Computed values

* orthorhombic ordered Sn0.25Si0.75 (space group Pmma), neutral point defect Vac_{Sn}, supercell size: 32 atoms: PBE (remark: doubtful) electronic DOS in a window of about ±0.4 eV centered on the Fermi energy 0.153 states/eV per atom
* LiTi3Se6 (space group P-3m1), neutral N interstitial, 30-atom cell: r²SCAN+rVV10 (remark: doubtful) electronic DOS in a window of about ±0.4 eV centered on the Fermi energy 0.290 states/eV per atom